First-principles data

* an O vacancy near the interface of amorphous Al2O3 on amorphous SiO2, 0.5 Å into the amorphous SiO2 from interface 1, total charge +1, reaction: H in the O vacancy → the vacancy + H on a nearby anion: DFT-HSE06 (remark: one path at one site in one model; the products have a lower arrangement; not checked against measurements) energy of reaction (final minus initial state) 1.38 eV